Calculated properties

## LaIr5/InP (110) Schottky contact
r²SCAN with HSE06 band edges results
remark: this method failed its lab check
Schottky barrier to the conduction band: 0.23 eV
Schottky barrier to the valence band: 1.10 eV